Simulation summary

Formula, Symmetry, Theory, Remark, Result
Ir3Rh, Pm-3m, MS1, doubtful, mean Fermi velocity 5.895 10⁵ m/s
InTi3, Pm-3m, r2SCAN, doubtful, mean Fermi velocity 2.045 10⁵ m/s
Co3Ni, Pm-3m, mBEEF, doubtful, mean Fermi velocity 4.087 10⁵ m/s
Zr3Au, P4/mmm, MS-B86bl, doubtful, mean Fermi velocity 2.816 10⁵ m/s
MgSc2Fe, P4/mmm, HSEsol, doubtful, mean Fermi velocity 3.962 10⁵ m/s
RuPtNi2, P4/mmm, r2SCAN, doubtful, mean Fermi velocity 3.357 10⁵ m/s
BaMg3, Fm-3m, r2SCAN, doubtful, mean Fermi velocity 3.312 10⁵ m/s
InZnHf2, P4/mmm, r2SCAN+SOC, doubtful, mean Fermi velocity 3.024 10⁵ m/s
GaTi3, Pm-3m, SG4, doubtful, mean Fermi velocity 2.031 10⁵ m/s
VNb2Ti, F-43m, r2SCAN, "doubtful: a missing or small moment may come from starting with too little spin, or none", mean Fermi velocity 3.589 10⁵ m/s
BiSnInMg, P4mm, r2SCAN+SOC, doubtful, mean Fermi velocity 8.539 10⁵ m/s
GaBa, P63/mmc, r2SCAN, doubtful, mean Fermi velocity 3.600 10⁵ m/s
MoAl, Fd-3m, LDA, doubtful, mean Fermi velocity 4.494 10⁵ m/s
HfN, P63/mmc, rev-vdW-DF2, doubtful, mean Fermi velocity 5.267 10⁵ m/s
Cu3Ir, R-3m, PBEsol, doubtful, mean Fermi velocity 4.782 10⁵ m/s
ZnSr2Ba, P4mm, PBEsol, doubtful, mean Fermi velocity 2.873 10⁵ m/s
PtFeSc2, P4/mmm, HSE06, doubtful, mean Fermi velocity 5.866 10⁵ m/s
IrCr, Pmma, vdW-DF-cx, doubtful, mean Fermi velocity 3.781 10⁵ m/s
BaBi3, Pm-3m, r2SCAN+SOC, doubtful, mean Fermi velocity 5.318 10⁵ m/s
RuY2Ca, P4/mmm, OFR2, doubtful, mean Fermi velocity 2.734 10⁵ m/s
PbCa, P4/mmm, r2SCAN+SOC, doubtful, mean Fermi velocity 9.625 10⁵ m/s
hcp Hf, -, r2SCAN, doubtful, mean Fermi velocity 4.286 10⁵ m/s
L12 Al3U, -, LDA (VWN), not the ground state; doubtful, mean Fermi velocity 1.931 10⁵ m/s
IrSc2Mg, P4/mmm, PBEsol, doubtful, mean Fermi velocity 3.885 10⁵ m/s
AlAgAu2, P4/mmm, LDA, doubtful, mean Fermi velocity 9.737 10⁵ m/s
GaPdLa2, P4/mmm, r2SCAN+SOC, -, mean Fermi velocity 4.057 10⁵ m/s
CuSr, R-3m, r2SCAN, doubtful, mean Fermi velocity 4.668 10⁵ m/s
1T-TiSSe, -, rev-vdW-DF2, -, mean Fermi velocity 3.357 10⁵ m/s
half-Heusler BiPtCe, -, PBEsol, -, mean Fermi velocity 0.481 10⁵ m/s; spin polarisation near the Fermi level 83.09 %; largest spin moment on one atom 0.798 μB
Al2RhTa, P4/mmm, PBEsol, doubtful, mean Fermi velocity 5.095 10⁵ m/s
Fe2GeSi, P4/mmm, PBEsol, doubtful, mean Fermi velocity 2.427 10⁵ m/s
ZnSc2Mg, P4/mmm, HISS, doubtful, mean Fermi velocity 3.518 10⁵ m/s